First-principles data

ScNi4Cd (F-43m), on the lattice of ScNi4Zn by N12 => DOS near EF (about ±0.2 eV) 0.631 states/eV per atom
Y2ZnIn (P4/mmm), +2.4% uniaxial strain along [001], other dimensions held by WC => DOS near EF (about ±0.2 eV) 0.766 states/eV per atom, average band velocity magnitude at EF 3.206 10⁵ m/s
BiCuAg (No. 107) by MS-PBEl => DOS near EF (about ±0.2 eV) 0.284 states/eV per atom, average band velocity magnitude at EF 11.00 10⁵ m/s
CrMoV2 (No. 225), -0.75% uniaxial strain along [110] by r²SCAN-L => DOS near EF (about ±0.2 eV) 0.888 states/eV per atom, average band velocity magnitude at EF 4.840 10⁵ m/s, strain energy per atom 0.387 meV per atom, applied uniaxial stress (σ > 0 for tension) -1.069 GPa
Nb3V (No. 225), on the lattice of TiNb3 by GGA-PBEsol => DOS near EF (about ±0.2 eV) 1.637 states/eV per atom, average band velocity magnitude at EF 4.325 10⁵ m/s, directionally averaged bare plasma frequency 7.861 eV, direction-averaged ρλ 4.214 10⁻¹⁶ Ω m²
CuLaBaO4 (No. 107) by PBEsol+D3(BJ) => DOS near EF (about ±0.2 eV) 0.278 states/eV per atom
CoCr2 (No. 227), -1% biaxial strain in the (111) plane by DFT-LDA (remark: doubtful: the average over energy may be far from the value at the Fermi level itself, and can even change the other way) => DOS near EF (about ±0.2 eV) 1.043 states/eV per atom
RuHf2 (No. 139), on the lattice of Ti2Ru by LDA (VWN) => DOS near EF (about ±0.2 eV) 0.734 states/eV per atom, average band velocity magnitude at EF 4.529 10⁵ m/s
Al2ZnAu2La (No. 164) by r²SCAN => DOS near EF (about ±0.2 eV) 0.475 states/eV per atom, directionally averaged bare plasma frequency 5.092 eV, intraband plasma energy for polarisation parallel to the basal plane 5.691 eV, c-axis Drude plasma frequency 3.609 eV, direction-averaged ρλ 12.78 10⁻¹⁶ Ω m², basal-plane resistivity scaling figure of merit (ρ0λ) 10.78 10⁻¹⁶ Ω m²
MoHfS4 (No. 160) by optB88-vdW => DOS near EF (about ±0.2 eV) 0.220 states/eV per atom
ZnCu4Er (No. 216) by HSE => DOS near EF (about ±0.2 eV) 0.370 states/eV per atom, DOS spin polarization near EF -0.43 %, maximum spin magnetic moment on a single atom 3.022 μB
Ga2AgW (No. 123) by GGA-PBEsol => DOS near EF (about ±0.2 eV) 0.403 states/eV per atom, directionally averaged bare plasma frequency 6.142 eV, intraband plasma energy for polarisation parallel to the basal plane 6.354 eV, c-axis Drude plasma frequency 5.694 eV, direction-averaged ρλ 9.719 10⁻¹⁶ Ω m², basal-plane resistivity scaling figure of merit (ρ0λ) 8.830 10⁻¹⁶ Ω m²
In2ZrY (No. 225) by HISS => DOS near EF (about ±0.2 eV) 0.949 states/eV per atom, average band velocity magnitude at EF 3.707 10⁵ m/s
W7Mo2 (No. 164), on the lattice of Ti2W7 by HSEsol => DOS near EF (about ±0.2 eV) 0.304 states/eV per atom
gray tin (Sn) by MS1 => DOS near EF (about ±0.2 eV) 0.060 states/eV per atom
ZnNiNa2O4 (No. 10), +2.4% uniaxial strain along [100] by vdW-DF-C09 => DOS near EF (about ±0.2 eV) 0.300 states/eV per atom